Calculations on neutral antisite S on the Se sublattice in GaAlSeS (space group P3m1) (36-site supercell, all Δμ = 0 relative to the elemental phases) with r2SCAN+D3(BJ)+SOC (remark: doubtful: it includes the strain energy of another functional's geometry) yield an E_f of -0.36 eV.
Calculations on the (001) face of ZrCuSi (space group Pnma) (7.2 Å slab) with DFT (r2SCAN) yield a surface energy per unit area of 2.36 J m⁻².
With MS1, we obtain for a Hf-on-Sc substitution (8-fold site) in Sc5Si3 (space group P6_3/mcm) (substituted fraction x = 1/30) (remark: doubtful: it includes the strain energy of another functional's geometry) a substitution energy E_sub of 0.33 eV.
With RPA@r2SCAN, we obtain for B2CV6 (space group R-3) a formation enthalpy of -0.27 eV per atom.
Calculations on the (100) surface of HfNi2Cu (space group I4/mmm) (3.8 Å film) with HISS+SOC (remark: doubtful) yield a density of states N(E) averaged over approximately EF ± 0.2 eV of 0.544 states/eV per atom.
Calculations on a (100)-oriented film of FePt2Ni (t ≈ 9 Å, outermost Fe atoms replaced with Co) with DFT-PBEsol yield an avg. NN distance rNN of 2.555 Å, a vertical distance between the top and bottom atoms of 7.422 Å and a distance from a substituent to the closest unsubstituted atom of the slab of 2.511 Å.
Calculations on a freestanding sheet of LaFAt2 (space group R3m) (4 monolayers) with DFT (LDA) (remark: doubtful: the result may have an error that comes from the set-up or the analysis) yield a VBM depth below vacuum of 5.88 eV.
Calculations on a neutral vacancy on the Na sublattice in NaNbS6 (space group Cc) (32-site supercell, all Δμ = 0 relative to the elemental phases) with DFT (r2SCAN) yield an E_f of 3.01 eV.
Calculations on a Ni-on-Co substitution in ThCr2Si2-type LaCo2P2 (25% Ni-doped) with DFT-PBEsol yield a density of states N(E) averaged over approximately EF ± 0.4 eV of 0.803 states/eV per atom, a total spin magnetic moment of the cell of 1.83 Bohr magnetons and a maximum spin magnetic moment on a single atom of 0.545 Bohr magnetons.
Calculations on the (10-10) face of Ti2ZnN MAX phase (5.2 Å slab) with hybrid DFT (HSE06) yield a density of states N(E) averaged over approximately EF ± 0.2 eV of 0.439 states/eV per atom.
With BEEF-vdW, we obtain for the (10-10) surface of Ti5In (space group P-62m) (17.5 Å film) a density of states N(E) averaged over approximately EF ± 0.2 eV of 1.326 states/eV per atom.
Calculations on a (10-10)-oriented film of Nb6CN2 (~9 Å thick, indexed on the ordered crystal's axes) with DFT (LDA) yield a density of states N(E) averaged over approximately EF ± 0.2 eV of 0.695 states/eV per atom.
Calculations on Ti substituting for Ga (site 3 of 6) in Ga6AlP3As4 (space group Cm) (1 in 18) with SCAN+rVV10 (remark: doubtful: it includes the strain energy of another functional's geometry) yield a substitution energy E_sub of 0.55 eV.
Calculations on the (10-10) face of MgPd3Au3 (space group P6_3/m) (12.8 Å slab) with r2SCAN+D3(BJ)-ATM yield a work function of 4.73 eV.
With DFT (LDA), we obtain for neutral antisite Mn on the Ir sublattice (site 2 of 2) in Ti2MnIr2NiAl2 (space group P-4m2) (32-atom simulation cell) a density of states N(E) averaged over approximately EF ± 0.4 eV of 0.577 states/eV per atom, a near-EF spin polarization of -13.71 %, a total spin magnetic moment of the cell of 1.305 Bohr magnetons and a maximum spin magnetic moment on a single atom of 0.721 Bohr magnetons.
With hybrid DFT (HSE06), we obtain for the (111) surface of L12 Mn3Sb (space group Pm-3m) (8.7 Å film) a magnetization M of 3.00 μB/atom.
Calculations on a freestanding sheet of GaSF (space group Pnnm) (3 monolayers) with HISS yield a theoretical Eg (direct) of 5.445 eV and a harmonic average of the effective mass of holes over crystal directions of 0.720 m0.
With DFT (r2SCAN), we obtain for the (100) surface of Ti4NbN4 (space group I4/m) (10.0 Å film) a surface energy per unit area of 2.42 J m⁻².
With DFT (r2SCAN), we obtain for the (110) face of NiCuAl2 (space group Fm-3m) (4.1 Å slab) an avg. NN distance rNN of 2.475 Å, a film thickness t from the outermost nuclear positions of 2.105 Å and a shortest interatomic contact of 2.459 Å.
With DFT-PBEsol, we obtain for the (11-20) surface of MgHg3S3Se (space group R3m) (4.2 Å film) a theoretical Eg (direct) of 1.597 eV.
Calculations on a neutral vacancy on the O sublattice (site 1 of 5) in Y6TaNbO14 (space group C2/m) (44-atom simulation cell) with hybrid DFT (HSE06) yield a largest displacement of a host atom of 0.371 Å.
With DFT-PBEsol, we obtain for a Bi-on-Sn substitution in Y3RhPd2Sn3 (space group P31m) (substituted fraction x = 1/9) a density of states N(E) averaged over approximately EF ± 0.4 eV of 0.448 states/eV per atom.
With PET-OMat-S (machine-learned potential), we obtain for Sr2Pd4InGa (space group C2/c) a vt (polycrystal) of 1.757 km s⁻¹ and a Debye temperature ΘD from the average sound velocity of 203.9 K.
With DFT-PBEsol, we obtain for the (11-20) face of SrPdSb (space group P-6m2) (4.5 Å slab) a theoretical band-gap energy of 0.00 eV.